DFT results

Bi₂Fe₂H₂O₇ (Cc, no. 9)
functional: r2SCANh
computed band gap: 3.1 eV

ZrTa2Ge3 (Pbam)
functional: r²SCAN
computed band gap: 0.0 eV

Ge₃N₆W (P2₁, no. 4)
functional: r²SCAN
computed band gap: 2.3 eV

intermetallic Mg₂Zr (I4/mmm, no. 139)
functional: r²SCAN
computed band gap: 0.0 eV